Calculated properties

* Hf$_{2}$Nb$_{2}$Ru (I4/mmm): r²SCAN R(450 nm) 55 %, R(550 nm) 56 %, R(633 nm) 56 %, R(650 nm) 56 %